Simulation summary

Mg6STe5 (Cm) by GGA-PBE -> density 3.498 g/cm³, mean distance to the nearest neighbour 2.698 Å, lattice constant a 16.61 Å, lattice constant b 4.510 Å, lattice constant c 10.71 Å, β of the conventional cell 105.2 °
ZnSiO3 (C2/m), -2.25% uniaxial strain along [010], other dimensions held by HSE06@PBE -> computed band gap 4.86 eV
Ga4TeSSe2, sheet by GGA-PBE -> computed band gap 1.50 eV
rock-salt SrS (Fm-3m), +3.6% biaxial strain in the (110) plane by GW (G₀W₀@PBE) -> computed band gap 4.09 eV; vs experiment: unstrained SrS (Fm-3m): band gap = 4.1 eV (298 K)
trigonal W5MoN6 (P3m1), +1.12% shear strain between [0001] and [1-100] by GGA-PBEsol -> density of states within about 0.4 eV of the Fermi level 0.661 states/eV per atom, energy relative to the unstrained cell 0.253 meV/atom, shear stress 0.635 GPa
tetragonal Ca2TiTaO6 (P4/mmm), at 12 GPa by SevenNet-0 (machine-learned potential) -> volume 11.8 Å³ per atom
rhombohedral MgScGaO4 (R3m) by SevenNet-l3i5 (machine-learned potential) -> elastic constant C44 70.45 GPa, Poisson's ratio (Hill average) 0.318, longitudinal speed of sound in a polycrystal 7.527 km/s, transverse speed of sound in a polycrystal 3.892 km/s, elastic Debye temperature 573.0 K
tetragonal BaLaInO4 (I4mm) by SevenNet-0 (machine-learned potential) -> formation energy -2.51 eV per atom
tetragonal Fe2CoPd (P4/mmm) by GGA-PBE -> magnetic moment 1.89 μB per atom
orthorhombic ZnFeNiO4 (Imma), -0.5% biaxial strain in the (100) plane by GGA-PBE -> magnetic moment 0.00 μB per atom
trigonal HgZn2SeTe2 (P3m1), +4.5% biaxial strain in the (10-10) plane by Stillinger-Weber (force field) -> lowest optical phonon at the zone centre (negative if imaginary) 44.22 cm⁻¹
Ru5Rh3 (Im-3m) by SevenNet-l3i5 (machine-learned potential) -> lowest optical phonon at the zone centre (negative if imaginary) -115.5 cm⁻¹